According to PBEsol, the neutral V$_{Cu}$ defect (12-fold site) in Cu$_{2}$Ge (No. 129) (Cu-rich limit, 24-atom supercell) has an energy of formation of 0.7 eV. According to TASK, the neutral V$_{As}$ defect (3-fold site) in InMgCsAs$_{2}$ (No. 12) (supercell size: 30 atoms) (remark: doubtful) has a calculated largest energy gap near the Fermi level of 0.800 eV. At the HSE06 level, the neutral Ta$_{i}$ defect in RuTa$_{3}$Se$_{8}$ (No. 8) (supercell size: 24 atoms) shows a near-Fermi-level density of states (DOS, window half-width ≈ 0.4 eV) of 0.269 states/eV per atom. According to HSEsol, a (010) film of NiCuMg$_{2}$Ge$_{2}$ (film thickness ca. 12 Å, Miller indices {001} in the underlying tetragonal lattice, In substitution at the outermost Mg positions) (remark: doubtful) has a near-Fermi-level density of states (DOS, window half-width ≈ 0.2 eV) of 0.450 states/eV per atom. According to HSE06, the (11-20) surface of Sc4C2SbTe (P-6m2) (6.9 Å film) has an ionization potential (IP) of 4.3 eV. According to r²SCAN, the P$_{C}$ defect (next to 6 Ti) in ordered Zr$_{0.5}$Ti$_{1.5}$C (No. 164) (1-in-12 replacement) has a near-Fermi-level density of states (DOS, window half-width ≈ 0.4 eV) of 0.719 states/eV per atom. According to BLYP, InCoIrHf (No. 44) has a magnetic moment of 0.3 μB/atom. At the HISS level, a (110)-oriented GaLiK$_{2}$As$_{2}$ surface (No. 64) (film thickness 4.8 Å) shows a calculated min. direct gap of 1.823 eV. At the r²SCAN+D3(BJ)+SOC level, Ag$_{3}$Pt$_{2}$La (No. 191) shows a near-Fermi-level density of states (DOS, window half-width ≈ 0.4 eV) of 0.337 states/eV per atom. At the r²SCAN+D3(BJ)-ATM level, Hf substituting for In in delafossite AgInO2 (R-3m) (1 in 7) shows a ΔE$_{sub}$ of -4.5 eV. At the HISS level, a (001)-oriented Ag$_{2}$Te$_{3}$ surface (No. 71) (film thickness 5.0 Å) shows a calculated band gap of 0.0 eV. According to PET-OMAD-S (machine-learned potential), the neutral In$_{Tl}$ defect (site 2 of 2) in In$_{2}$Tl$_{3}$I$_{5}$ (No. 12) (30-atom simulation cell, with respect to the elemental phases) has an energy of formation of 0.4 eV. According to HSE06, a (100)-oriented BiLaO$_{3}$ surface (No. 62) (film thickness 6.5 Å) has a calculated min. direct gap of 3.634 eV. At the optB86b-vdW level, Au substituting for Cu in Li2CuRhO4 (P2/m) (1 in 4) shows a near-Fermi-level density of states (DOS, window half-width ≈ 0.4 eV) of 0.438 states/eV per atom, an electron spin polarization in an energy window around E$_{F}$ of -13.94 %, a total spin magnetic moment of the cell of 3.855 Bohr magnetons and a highest spin magnetic moment among all atomic sites of 0.513 Bohr magnetons. At the r²SCAN+D3(BJ) level, VMgO$_{2}$ (No. 141) shows a highest spin magnetic moment among all atomic sites of 2.284 Bohr magnetons. According to BEEF-vdW, the neutral H$_{i}$ defect in BiFeLaBaO$_{6}$ (No. 8) (30-atom simulation cell, with respect to the elemental phases) (remark: doubtful: it includes the strain energy of another functional's geometry) has an energy of formation of 0.5 eV. At the r²SCAN level, Hf3Ti9Ga4N2 (Fmmm) shows an atomic volume of 16 Å^3/atom. At the r²SCAN level, a sheet of Ta2W2S7Se (Cm) (1 layer) (remark: doubtful) shows a CBM depth below vacuum of 5.7 eV. At the r²SCAN+rVV10 level, the Zn$_{Al}$ defect (next to 1 In and 3 Se) in AlGa$_{2}$InSe$_{4}$ (No. 156) (1-in-6 replacement) (remark: doubtful: it includes the strain energy of another functional's geometry) shows a ΔE$_{sub}$ of 0.8 eV. At the LDA level, the Sn$_{Ta}$ defect in monoclinic lanthanum orthotantalate (1-in-4 replacement) (remark: doubtful: it includes the strain energy of another functional's geometry) shows a ΔE$_{sub}$ of 6.7 eV. According to r²SCAN, the Y$_{Ca}$ defect in Ca$_{2}$CuO$_{3}$ (dicalcium cuprate) (No. 71) (with 25% yttrium) has a near-Fermi-level density of states (DOS, window half-width ≈ 0.4 eV) of 0.230 states/eV per atom. At the MS-PBEl level, Al$_{2}$In$_{3}$PSb$_{4}$ (No. 8) shows a harmonic mean of the directional hole effective masses of 0.093 mₑ. According to HSE06, a (11$\bar{2}$0)-oriented Co$_{2}$Mn$_{2}$SiGe surface (No. 187) (film thickness 6.0 Å) (remark: doubtful: it includes the strain energy of another functional's geometry) has an E$_{surf}$ of 1.3 J/m2. According to HSE06, the (100) surface of NbPd (C2/m) (9.1 Å film) has a workfunction of 4.3 eV.